DFT results

Compound & Symmetry & Method & Computed band gap E$_{g}$ [eV] \\
\hline
Ag1 Ca1 I3 & P-3m1, trigonal & r²SCAN & 2.58 \\